Calculated properties

The (11-20) surface of CaSiGe (space group R3m) (5.8 Å film) was studied in PET-OMat-S (machine-learned potential), where its surface energy per unit area equals 0.80 J/m^2. CoNiCu (010) (space group Imm2) (5.3 Å thick film) was studied in PET-OMat-S (machine-learned potential), where its surface energy per unit area equals 2.19 J/m^2. The (11-20) surface of Ga2AlAs2Sb (space group P3m1) (4.1 Å film) was studied in DFT-LDA (remark: doubtful: it includes the strain energy of another functional's geometry), where its surface energy per unit area equals 0.61 J/m^2. MoPt2 (001) (space group Immm) (4.1 Å thick film) was studied in MEAM (force field), where its surface energy per unit area equals 2.89 J/m^2. Within DFT (PBE), GdVO4 (110) (space group I4_1/amd) (10.3 Å thick film) is found to have a surface energy per unit area of 0.67 J/m^2. Within PET-OMat-S (machine-learned potential), the (010) surface of PtGe2 (space group Pnnm) (6.3 Å film) is found to have a surface energy per unit area of 0.88 J/m^2. V2HfSi (110) (space group Fm-3m) (8.6 Å thick film) was studied in MACE-MPA-0 (machine-learned potential), where its surface energy per unit area equals 1.78 J/m^2. When Pt (Fm-3m) is measured, the mean surface energy is 2.28 J/m² (solid at melting point). Within MACE-MPA-0 (machine-learned potential), the (110) surface of Pt (space group Fm-3m) (20.8 Å film) is found to have a surface energy per unit area of 2.07 J/m^2.